DFT results

the gas-phase dissociation AlMe(OEt) → AlMe + OEt
functional: ωB97M-V//ωB97X-D3(BJ)
remark: not checked against measurements; a structure keeps a stray imaginary mode
energy required to break the bond at T = 0 K: 3.16 eV

breakdown of AlH(CH3)I already adsorbed on Al/Sc-terminated Al3Sc(111) into AlHI* and CH3*
functional: r2SCAN+rVV10//rev-vdW-DF2
remark: the same calculation in rev-vdW-DF2 missed its lab check
Ea from the adsorbed reactant: 0.84 eV
TS energy vs. gas-phase reactant: -1.23 eV

Ag_Al at the Σ5(310)[001] STGB in NiAl (CsCl structure), areal solute density 3.86 atoms/nm²
functional: DFT (r2SCAN)
remark: the solute changed the boundary's structure
nearest-neighbor Ag-Al distance (shortest): 2.44 Å
nearest-neighbor Ag-Ni distance (shortest): 2.63 Å
shortest silver-silver distance: 2.86 Å
net Bader charge of the Ag solute atom: -0.54 e
change in grain boundary normal expansion with respect to the clean boundary: 0.06 Å

amorphous phase of In-Ga-Zn-O with 10:1:1 cation stoichiometry, O atom (bonded to 3 In; to 4 In without the defect; 1.83 Å from the defect) at an O vacancy holding one H (charge -1; as H on metal; the missing O was bonded to 4 In; nearest metals In at 2.2 Å, In at 2.2 Å, In at 2.2 Å, In at 2.3 Å and In at 3.6 Å)
functional: HSE06 on r2SCAN geometries
remark: such values missed their lab check; a learned potential made the glass; it may ionize in a larger cell; metals trap two of the electrons, and in HSE06 such forms are almost never as stable as charge +1; the sign means little, as η is near 1
C_Q(¹⁷O): -2.81 MHz

polar Pca2₁ phase of HfO2 with 3.12 cat.% Ba and compensating vacancies on 1.56% of O sites, (001) epitaxial film, +2% biaxial strain, alloy modeled by one Hf31BaO63 SQS
functional: DFT (LDA)
remark: not checked against measurements
cell length a: 5.306 Å
cell length b: 5.078 Å
cell parameter c: 4.960 Å

the gas-phase dissociation AsH2(SH) → AsH2 + SH
functional: r2SCAN-D4//ωB97X-D3(BJ)
remark: not checked against measurements
energy required to break the bond at T = 0 K: 2.50 eV

TiSi2 in Fddd, Pt migration by the vacancy mechanism, on Si's site, paired with a vacancy of Si, axes a < b < c
functional: DFT (r2SCAN)
remark: this method missed its lab check; an upper bound
Ea for diffusion at constant cv: 0.23 eV

Y-doped anatase TiO2 with 2 Y on the Ti sublattice and 2 Li at interstitial sites per 8 f.u., lowest-energy arrangement identified, zero stress, space group P-1
functional: HSE06 on r2SCAN+rVV10 geometries
remark: not checked against measurements; the anatase cell is partly reconstructed
calculated band gap: 3.65 eV

reaction Ru(CH2CHCHCH2)(PhEt)* + O* → Ru(CH2CHCHCH)(PhEt)* + OH* on Ru(10-11), PhEt: ethylbenzene
functional: optB88-vdW//rev-vdW-DF2
remark: this method puts whole depositions too far uphill
energy of reaction with all species adsorbed separately: 0.54 eV

amorphous phase of In-Ga-Zn-O with 3:1:1 cation stoichiometry, O atom (neighbours Ga at 1.87 Å (which has 4 O), In at 2.13 Å (5 O), In at 2.16 Å (5 O)), defect-free, melt-quenched sample 4, broadened by 1 eV, energy scale aligned to the experimental peak of ZnO
functional: LAK with a full core hole on r2SCAN geometries
remark: such values missed their lab check; a learned potential made the glass
O K-edge absorption onset at a cross section of 0.25 Mb: 532.12 eV
spectral centroid Ec of the oxygen K-edge absorption in the range 528 to 548 eV: 538.64 eV
O K-edge XANES peak energy (peak 1 of 3): 534.3 eV
energy of the 2nd of 3 maxima in the oxygen K-edge X-ray absorption spectrum: 540.7 eV
O K-edge absorption peak energy (3rd of 3 peaks): 547.2 eV

reaction Al(N(CH3)2)(CH3)* → Al(N(CH3)2)* + CH3* on Mo(111)
functional: rev-vdW-DF2
remark: this method puts whole depositions too far uphill
energy of reaction with all species adsorbed separately: -0.06 eV

exchange reaction MoO2Cl2(g) + SiH2Cl2(g) → MoH(O)2Cl(g) + SiHCl3(g)
functional: transition-state theory with Eckart tunneling on ωB97M-V//ωB97X-D3(BJ)
remark: not checked against measurements
log10 of the per-collision reaction probability at 100 °C in the high-pressure limit: -20.3
log10 of the per-collision reaction probability at 200 °C in the high-pressure limit: -17.2
log10 of the per-collision reaction probability at 300 °C in the high-pressure limit: -15.2
log10 of the per-collision reaction probability at 400 °C in the high-pressure limit: -13.8

surface reaction CHCHCHCHCHC(a) → CHCHCHCHC(a) + CH(a) over Al-terminated TiAl(110) (γ phase)
functional: rev-vdW-DF2
remark: this method missed its lab check
Ea from the adsorbed reactant: 0.62 eV

Ru_2 cluster supported on a WSe2 monolayer, lowest-energy structure found, unreacted with the surface
functional: HSE06+D3(BJ)//r2SCAN+rVV10
remark: the same calculation in r2SCAN+rVV10 missed its lab check; rests on an intact structure that is metastable against reacting with the surface; the flat form isn't level
Eb/n relative to isolated adatoms (positive = attractive): 0.21 eV
detachment energy of one atom to an isolated adatom: 0.43 eV
per-atom atomisation energy of the adsorbed cluster into gas-phase atoms, leaving the clean slab: 2.37 eV

H-terminated Si(001)-(2×1), gain peak (mostly the symmetric B-H stretch of BH2 bonded to two Si) in the infrared difference spectrum (after less before, reacting groups only, field normal to the surface, 20 cm-1 line width) of the step BH3(g) + H* → BH2* + H2(g) (at a surface Si atom), cell area 2.4 nm²
functional: r2SCAN+rVV10
remark: not checked against measurements; this method's intensities are noisy on Si and Ge, and weak ones by twofold or more; the product may have lower forms
height-matched single-line IR intensity gained per simulation cell: 13 km/mol

the gas-phase reaction Si(CH3)3(NHSi(CH3)3) + Si(O)(OSiH3)2 → Si(CH3)3(NHSi(OSiH3)2(OSi(CH3)3)), second reactant: a molecular model of a silanone, which is an Si=O; surface modeled: silica
functional: r2SCAN-D4//ωB97X-D3(BJ)
remark: not checked against measurements
ΔH_rxn at 298 K: -336.4 kJ/mol

α-cristobalite SiO2(101) terminated by 4.9 non-geminal single silanol groups per nm², reaction O-Hf(C5H5)(NMe2)2* + H → O-Hf(C5H5)(NMe2)(NMeCH2)* + H2 (hydrogen abstraction by a radical; following O-H* + HfCp(NMe2)3 → O-Hf(C5H5)(NMe2)2* + HNMe2; the grafted Hf is bonded to one O of the surface), 1.63 nm² surface cell
functional: RPBE//r2SCAN+rVV10
remark: not checked against measurements
reactant adsorption energy (negative if bound): 0.05 eV
ΔE_rxn from the separated reactants to the separated products: -0.74 eV
pre-desorption reaction energy, from separated reactants to adsorbed products: -0.71 eV
energy required to desorb the gaseous product: -0.02 eV

single Cr atom on freestanding pristine monolayer 1H-WSe2
functional: HSE06+rVV10 on r2SCAN+rVV10 geometries
remark: the same calculation in r2SCAN+rVV10 missed its lab check
maximum binding energy over all sites, relative to the free atom (positive = bound): 0.75 eV
energy at the penetration transition state, referenced to the free atom: 2.10 eV

amorphous InGaO_x (In/Ga = 1/5), O atom (bonded to 1 In and 2 Ga; 2.98 Å from the defect) at an O vacancy (charge 0; the missing O was bonded to 1 In and 3 Ga; nearest metals Ga at 1.3 Å, In at 2.2 Å, Ga at 2.4 Å, Ga at 3.0 Å and In at 3.5 Å)
functional: HSE06 on r2SCAN geometries
remark: such values missed their lab check; a learned potential made the glass
C_Q(¹⁷O): 4.67 MHz

a-Al2O3/bixbyite In2O3(001), Al atom (bonded to 4 O at 1.76 to 1.85 Å; 4.3 Å into the amorphous Al2O3 from the interface) in a stack
functional: HSE06 ΔSCF
remark: atoms' shifts narrowly missed their lab check; one small model of the interface; the frozen core made Al's shifts 12% off in test molecules
Al 2p binding energy shift relative to the average inside the amorphous Al2O3: 0.39 eV

bare CoSi2(111), ending in a Si-Co-Si trilayer, reacted Co2(CO)8 (split into 2 × C4CoO4 (on Co and Si)), coverage 0.91 per nm²
functional: r2SCAN on r2SCAN+rVV10 geometries
remark: other products may be lower
work function with the adsorbate present: 5.21 eV

Ag grown pseudomorphically on Ir(111)
functional: r2SCAN+rVV10
biaxial misfit strain relative to the film's own fcc (111) plane (tensile positive): -6.0 %

InGaZnO4 in No. 10, nitrogen-tungsten pair (N_O–W_In), ordered-cation model, ground-state structure for each q
functional: hybrid DFT (HSE06)
remark: not checked against measurements
(2+/+) double donor level above the valence band: 2.50 eV
∂(ε(+2/+1) − E_VBM)/∂P: -26 meV/GPa
d[EC − ε(+2/+1)]/dP: 49 meV/GPa

bare W(110), reaction Hf(NMe2)4 → C8H23HfN4* + H* (by C-H scission; Hf(NMe2)4 = tetrakis(dimethylamido)hafnium) at a full inhibitor layer of hexamethyldisilazane (bound by SiMe3(NHSiMe3) → Si2C6H18N* + ½ H2; 2.0 per nm²), 1.48 nm² cell
functional: r2SCAN+rVV10
remark: not checked against measurements; a product has no bond to the surface, and might desorb; the inhibitors move aside, over an unknown barrier
reaction energy with the products still adsorbed, referenced to the separated reactants: 0.16 eV